First-principles data

r2SCAN ΔSCF predicts that the O atom (of those within 4 Å) whose 1s level changes most at an O vacancy holding one H (charge +1) in amorphous InGaZnO4 of low density (4.75 g/cm³) (remark: not checked against measurements; a learned potential made the glass; without the cell's charged background, about 0.2 eV higher per unit of positive charge; some sites include a lasting rearrangement of the glass) has a mean O 1s core-level binding-energy shift over the 4 sites bonded to 1 In, 1 Ga and 1 Zn (relative to the O mean in the defect-free film) of 0.04 eV and an average O 1s BE shift for the 3 sites with 1 In and 3 Zn nearest neighbors (vs. the O mean in the defect-free film) of 0.12 eV.